With r²SCAN, we obtain for BaAlCuTe₂Se (space group Cmc2₁, No. 36) a conduction-band effective mass of 0.30 m0.
Calculations on SiC (space group P3m1, No. 156) (+2% uniaxial strain along [1-100], other dimensions held) with mBJ yield a conduction-band effective mass of 0.39 m0. In experiments on unstrained SiC (phase not stated), the electron mass is 0.6 m_e.
Calculations on In2Te2S3 (space group C2/m) with r2SCAN+D3(BJ) yield a conduction-band effective mass of 0.17 m0.
Calculations on InSiGe₂C₃N (space group Pm, No. 6) with r2SCAN+D3(BJ)-ATM yield a conduction-band effective mass of 0.36 m0.
With HSE06+D3(BJ), we obtain for AtIBr2 (space group Cmc21) (remark: doubtful: this method may have relaxed the cell to another structure than the given one) a conduction-band effective mass of 0.52 m0.
Calculations on ordered Hf₀.₅Zr₀.₅S₁.₂₅Se₀.₇₅ (space group Pm, No. 6) with r2SCAN+D3(BJ) yield a conduction-band effective mass of 0.49 m0.
Calculations on Na₅AgAs₂S₈ (space group Pm, No. 6) (+0.75% uniaxial strain along [010]) with r²SCAN (remark: doubtful) yield a conduction-band effective mass of 0.45 m0.
With MS1, we obtain for Cd3HfSe2Br6 (space group P21/c) (remark: doubtful) a conduction-band effective mass of 0.88 m0.
With r²SCAN, we obtain for potassium iron oxide (K₆Fe₂O₅) (space group Cm, No. 8) a conduction-band effective mass of 0.94 m0.
Calculations on β-KrF₂ (at 4 GPa) with HSE06+D3 yield a conduction-band effective mass of 0.93 m0.
Calculations on Ga₂BN₃ (space group Imm2, No. 44) (at 10 GPa) with r²SCAN yield a conduction-band effective mass of 0.31 m0.
Calculations on LaHfPO₆ (space group P312, No. 149) with r²SCAN yield a conduction-band effective mass of 0.66 m0.
Calculations on Rb2MgCdF6 (space group Fm-3m) (-2% biaxial strain in the (001) plane) with GGA-PBEsol yield a conduction-band effective mass of 0.51 m0.
Calculations on Cs2GeCl2At2 (space group I4/mmm) (on the lattice of Cs2SnCl2At2) with r²SCAN yield a conduction-band effective mass of 0.35 m0.
Calculations on LT-TiPtGe (+1.2% shear strain between [001] and [110]) with MS2 (remark: doubtful) yield a conduction-band effective mass of 0.58 m0.
With SCAN, we obtain for magnesium zirconium telluride (MgZrTe₂) (space group P6₃/mmc, No. 194) (remark: doubtful) a conduction-band effective mass of 0.15 m0.
With r²SCAN, we obtain for ordered Ga₀.₂₅Al₀.₇₅P₀.₅Sb₀.₅ (space group Amm2, No. 38) (remark: doubtful) a conduction-band effective mass of 0.18 m0.
With GGA-PBEsol, we obtain for Be₃ZnTe₃S (space group Ima2, No. 46) a conduction-band effective mass of 0.27 m0.
With r²SCAN, we obtain for barium aluminum zirconium oxide (BaAl₂ZrO₆) (space group R32, No. 155) a conduction-band effective mass of 1.59 m0.
Calculations on TiO2 (space group P63/mmc) with GGA-PBEsol yield a conduction-band effective mass of 0.99 m0. Experimentally, TiO2 (anatase, I41/amd) has an electron mass of 1 m_e (single crystal).
Calculations on silver lead gallium sulfide (AgPb₂GaS₄) (space group Pmn2₁, No. 31) with r²SCAN yield a conduction-band effective mass of 0.54 m0.
With HSE, we obtain for tetragonal scheelite BiVO₄ (+1.6% biaxial strain in the (001) plane, other dimensions held) a conduction-band effective mass of 1.12 m0.
With r²SCAN, we obtain for ZnAl2O4 spinel (space group Fd-3m) (-1% uniaxial strain along [110]) a conduction-band effective mass of 0.37 m0.
With r²SCAN, we obtain for monoclinic WO₃ (space group P2₁/c, No. 14) (+3% shear strain between [010] and [001]) a conduction-band effective mass of 0.47 m0. In the lab, unstrained WO3 (P21/c) shows an electron mass of 0.9 m_e (298 K, approximate value).